Q: What does PBEsol on r²SCAN+rVV10 geometries give for a free-standing (101) film of 6 cation layers cut from tetragonal (P42/nmc) HfO2 (indexed on a 3.6 × 3.6 × 5.2 Å cell, bare, doped with 2 In for Hf and 1 O vacancy per 45 Å² cell, dopants in the outermost cation layer) (remark: the same calculation in r2SCAN+rVV10 missed its lab check; includes the doped film's leaving its phase; the doped film is only metastable with the dopants in the middle; includes a rearrangement of a face with the dopants in the middle)?
A: The segregation energy from the film's middle (negative if favorable) is -1.030 eV per In.